## TiMnCo4 (F-43m), Ru incorporated on the Co sublattice, substituted fraction x = 1/16
r²SCAN results
remark: doubtful
unit-cell parameter a: 6.686 angstrom
mean dopant-site bond length (CN = 6): 2.431 angstrom
volumetric strain based on volume per atom: 1.876 %

## Hf4ZnGeC2 (P-6m2), Ti incorporated on the Hf sublattice (site 2 of 2), substituted fraction x = 1/16
r²SCAN results
unit-cell parameter a: 3.268 angstrom
c: 13.76 angstrom
mean dopant-site bond length (CN = 3): 2.168 angstrom
volumetric strain based on volume per atom: -1.095 %

## TiBi4 (C2/c)
r²SCAN results
unit-cell parameter a: 10.36 angstrom
lattice parameter b: 10.31 angstrom
c: 5.673 angstrom

## CaMg2Al2N4 (Cm)
r²SCAN results
unit-cell parameter a: 11.29 angstrom
lattice parameter b: 3.264 angstrom
c: 8.027 angstrom
∠(a, c) of the conventional cell: 133.3 °

## Y2ZrSb3 (I4/mmm), P incorporated on the Sb sublattice (next to 2 Y and 4 Zr), substituted fraction x = 1/15
r²SCAN results
unit-cell parameter a: 4.290 angstrom
c: 18.07 angstrom
mean dopant-site bond length (CN = 6): 2.698 angstrom
volumetric strain based on volume per atom: -0.993 %

## Ba2Bi (I4/mmm), Sn incorporated on the Bi sublattice, 10% Sn-doped
r²SCAN results
unit-cell parameter a: 5.331 angstrom
c: 19.20 angstrom
mean dopant-site bond length (CN = 9): 3.702 angstrom
volumetric strain based on volume per atom: 0.302 %

## MgSc3S (Pm-3m), Fe incorporated on the Mg sublattice, substituted fraction x = 1/8
PBEsol results
unit-cell parameter a: 4.794 angstrom
mean dopant-site bond length (CN = 12): 3.178 angstrom
volumetric strain based on volume per atom: -2.014 %

## beta′-AgCd
r²SCAN results
unit-cell parameter a: 3.350 angstrom
crystallographic density Dx: 9.733 g/cm^3
average distance from each atom to its closest neighbor: 2.901 angstrom
shortest interatomic distance: 2.901 angstrom
measured: a = 3.33 Å (β', B2, phase below 210 °C)